Q: What does hybrid DFT (HSE06) give for monoclinic TeSe₃O₁₂ in P2 (sheared by +1.5% between the [001] and [010] axes)?
A: The computed band gap Eg is 2.81 eV.

Q: What does MACE-MPA-0 (machine-learned potential) give for monoclinic Zn₈SnGe₃O₁₆ in Cm?
A: The G_VRH is 50.24 GPa, the Young's modulus (Voigt–Reuss–Hill average) is 135.3 GPa, the ω_max(Γ) of the simulation cell is 704.7 cm-1, the energy relative to the composition-weighted average of Zn₂GeO₄ and Zn₂SnO₄ in their Imma forms is 2.344 meV per atom, the VRH Poisson's ratio is 0.347 and the speed of sound (longitudinal, polycrystalline) is 6.053 km/s.

Q: What does HSE12s give for NaAg3HfS4 in P-43m (+2.25% shear strain between [001] and [110])?
A: The computed direct gap Eg,dir is 3.051 eV.

Task: estimate the PET-OMat-S (machine-learned potential) result for monoclinic MgZn₂C₃N₆ in C2/m.
Answer: polycrystalline transverse sound velocity 2.958 km/s and θD from the mean sound velocity 444.8 K

Task: estimate the DFT (r2SCAN) result for hexagonal tantalum digermanide (TaGe₂) in P6₂22 (P = 5 GPa) (remark: without LO-TO splitting).
Answer: highest optical phonon frequency at Γ 261 cm-1

Q: What does hybrid DFT (HSE06) give for monoclinic Ca₂HfZrSbP₃ in Pm (P = 4 GPa)?
A: The DOS within ~0.2 eV of EF is 0.112 states/eV per atom.

Task: estimate the DFT (r2SCAN) result for cubic cesium sodium indium hydride Cs₂NaInH₆ in Fm3̄m (P = 3 GPa).
Answer: static εr 8.4

Q: What does DFT (PBEsol) give for tetragonal intermetallic HfAu₂Mg in P4/mmm?
A: The bulk modulus is 107 GPa.

Q: What does DFT (LDA) give for hexagonal intermetallic SrPt₃Ga₂ in P6/mmm?
A: The volume is 17.7 Å3/atom.

Q: What does rVV10 give for orthorhombic YSeI in Pmmn (biaxially strained by -3% in the (001) plane, cell otherwise fixed)?
A: The energy relative to the unstrained structure is 20.97 meV per atom and the half-trace of the in-plane stress tensor (compression negative) is -3.366 GPa.

Q: What does optPBE-vdW give for cubic aluminum monophosphide ((111) plane strained biaxially by -3%)?
A: The volume is 20.0 Å3/atom.

Task: estimate the MS0 result for Cr3Mo2WB6 in C2.
Answer: DOS within ~0.4 eV of EF 0.471 states/eV per atom

Task: estimate the SevenNet-0+D3(BJ) (machine-learned potential) result for orthorhombic Al₄GeSnO₁₀ in Amm2 (remark: without LO-TO splitting).
Answer: highest optical phonon frequency at Γ 864 cm-1

Task: estimate the r2SCAN+D3(BJ)-ATM result for tetragonal CdHgC₄N₄Se₄ in I4̄.
Answer: mean electronic dielectric constant ε∞ 3.568, isotropically averaged refractive index n(λ → ∞) 1.889 and optical anisotropy Δn (ne − no) -0.135

Q: What does DFT (PBEsol) give for CoInSi in P21/m?
A: The DOS within ~0.2 eV of EF is 0.534 states/eV per atom, the G_VRH is 59.90 GPa, the Young's modulus (Voigt–Reuss–Hill average) is 155.7 GPa, the VRH Poisson's ratio is 0.299, the speed of sound (longitudinal, polycrystalline) is 5.340 km/s and the polycrystalline transverse sound velocity is 2.857 km/s.

Q: What does optB88-vdW give for orthorhombic intermetallic TaAlRu₃ in Cmcm (remark: doubtful: it includes the strain energy of another functional's geometry)?
A: The E_f is -0.39 eV atom⁻¹.

Q: What does DFT (r2SCAN) give for trigonal magnesium lanthanum copper phosphide MgLaCuP₂ in P3m1?
A: The hole effective mass (harmonic mean over directions) is 0.421 m0.

Q: What does DFT (LDA) give for monoclinic Na₄AgF₄Br in Cm (remark: doubtful: the cell and its end members may not have kept one structure)?
A: The energy relative to the composition-weighted average of Ag₅F₄Br and Na₅F₄Br in their I4/m forms is -4.975 meV per atom.

Q: What does optPBE-vdW give for tetragonal lead aluminum niobium oxide Pb₂AlNbO₆ in I4/m?
A: The lowest optical phonon frequency at Γ (imaginary shown as negative) is 44.22 cm-1.

Q: What does r2SCAN+D4+SOC give for La2Lu2S4TeSe in C2 (remark: doubtful: the cell and its end members may not have kept one structure)?
A: The energy relative to the composition-weighted average of Lu₄S₄TeSe and La₄S₄TeSe in their C2/m forms is 31.24 meV per atom.

Q: What does DFT (r2SCAN) give for monoclinic cesium beryllium chloride CsBeCl₃ in C2/m?
A: The b is 9.027 Å, the length of lattice vector c is 5.639 Å, the theoretical density is 2.856 g/cc, the nearest-neighbor distance averaged over all atoms is 2.321 Å, the β angle of the conventional unit cell is 90.21 ° and the mean shortest distance from Cl to any other atom is 2.018 Å.

Q: What does DFT (LDA) give for trigonal NbWSSe₃ in P3m1?
A: The volume is 19.4 Å3/atom.

Task: estimate the DFT (PBEsol) result for orthorhombic intermetallic TiFe₂Co₂Au in Imm2 (remark: doubtful).
Answer: volume 12.3 Å3/atom

Task: estimate the hybrid DFT (HSE06) result for tetragonal intermetallic HfAgZn₄ in P4/mmm.
Answer: DOS within ~0.2 eV of EF 0.283 states/eV per atom